DFT results

formula; space group; system; theory; remark; formation enthalpy [eV per atom]
ZrVMoN3; I4mm; -; GGA-PBEsol; -; -1.09
PtGe3SSe3; Cm, No. 8; -; r²SCAN; doubtful: it relaxed to a cell whose proportions differ from the given one's by over 8%; -0.18
InGaTeS5; P1, No. 1; -; GGA-PBEsol; -; -0.32
PbGeS2O8; R-3m, No. 166; -; GGA-PBEsol; -; -1.39
LaMn2SiN; Cmcm, No. 63; -; PET-OMat-S (machine-learned potential); -; -0.78
Hf3TiRu2; Amm2, No. 38; -; HSE; doubtful: it includes the strain energy of another functional's geometry; -0.59
La8Pd2Ag; C2/m, No. 12; -; GGA-PBEsol; -; -0.32
Bi2Sb2Te3S3; Pm; -; rVV10; -; -0.26
HfTiRhAu3; P4mm, No. 99; -; SCAN; doubtful: it includes the strain energy of another functional's geometry; -0.79
UAgGa; P63/mmc, No. 194; -; SCAN+rVV10; -; -0.03
NbSn3S5Se3; Cm, No. 8; -; GGA-PBEsol; -; -0.49
Sr2CoTaO6; Fm-3m, No. 225; -; r²SCAN; -; -2.86
Y3Rh2ZnIn3; P-62m, No. 189; -; GGA-PBEsol; -; -0.67
Y2S2Te; Immm, No. 71; -; r²SCAN; -; -2.19
Ca2CoCuO4; Immm, No. 71; Immm order with 50% unlike pairs; BEEF-vdW; doubtful: it includes the strain energy of another functional's geometry; -1.82
Mo2WTe6; C2/m, No. 12; -; r2SCAN+rVV10; -; -0.08